Calculated properties

PBEsol on HSE06 geometries gives Ni at a substitutional site in elemental silicon-I (charge -1, spin 1/2, about Cs symmetry, nucleus: Si with 1 Ni at 2.27 Å and 3 Si at 2.35 to 2.39 Å, 2.27 Å from the atom with the most spin, mean of 2 alike) (remark: not the lowest state that a search found; the ground state is unsure; the isotropic part lacks core polarization) a ²⁹Si isotropic hf coupling (A$_{xx}$ + A$_{yy}$ + A$_{zz}$)/3 of -84.6 MHz and a ²⁹Si dipolar hyperfine coupling T (A∥ = a$_{iso}$ + 2T) of -12.0 MHz.
DD-PBE0 on HSE06 geometries predicts that a B-on-C substitution next to an O-on-C substitution in 4H-carborundum [P6$_3$mc] (4H polytype, charge 0, spin 1/2, on the hexagonal site of C and the quasi-cubic site of C, about Cs symmetry, nucleus: Si with 4 C at 1.86 to 1.89 Å, 2.9 Å from the atom with the most spin, mean of 2 alike) (remark: the isotropic part lacks core polarization) has a ²⁹Si isotropic hf coupling (A$_{xx}$ + A$_{yy}$ + A$_{zz}$)/3 of -40.8 MHz and a ²⁹Si dipolar hyperfine coupling T (A∥ = a$_{iso}$ + 2T) of -1.88 MHz.